Simulation summary

formula  space group  theory  result
triclinic C₈H₁₂Br₄Se  P-1  r2SCAN + spin-orbit coupling  spin-orbit-induced spin splitting in the valence band 0.00 meV; valence-band spin-splitting coefficient α 0.00 eV Å; conduction-band spin splitting 0.00 meV; spin-splitting coefficient α_CB 0.00 eV Å
orthorhombic TlCe₂CuS₄  Cmcm  r2SCAN  average Tl Bader charge 0.67 e; average Ce Bader charge 1.85 e; average Cu Bader charge 0.47 e; average S Bader charge -1.21 e
K2Co(SO4)2·6H2O  P21/c  r2SCAN+U shifted to the HSE06 gap  photon energy at which the direct absorption coefficient reaches 1 μm⁻¹ 6.16 eV; calculated absorption threshold measured from the band-gap energy 1.03 eV; photon energy at which the direct absorption coefficient reaches 10 μm⁻¹ 8.69 eV; direct optical absorption coefficient α at λ = 589 nm 0.00 per μm; photovoltaic efficiency limit of a 0.5 μm film from direct optical transitions 0.0 %
LiMnCrTi3(PO4)6  R3  r2SCAN+U  cell volume per atom 12.2 Å³/atom
cubic Mg₂IrAg  Fm-3m  r2SCAN  Ir 5d contribution to N(E_F) in states per eV per Ir atom 0.46; Ag 4d contribution to N(E_F) in states per eV per Ag atom 0.058
Nb9Ni4Si  I4/mcm  r2SCAN  interband imaginary permittivity ε″ at 0.5 eV 120; interband imaginary permittivity ε″ at 0.75 eV 101; interband imaginary permittivity ε″ at 1 eV 70; interband imaginary permittivity ε″ at 1.25 eV 55; interband imaginary permittivity ε″ at 1.5 eV 41; interband imaginary permittivity ε″ at 2 eV 30
monoclinic Ba₄Mn₃CmO₁₂  C2/m  r2SCAN+U  average Ba Bader charge 1.61 e; average Mn Bader charge 1.95 e; mean net atomic charge of curium from Bader analysis 2.27 e; average O Bader charge -1.22 e
trigonal Mn₂IrTe₆  P-31m  r2SCAN+rVV10  net magnetic moment μ 0.00 μB per atom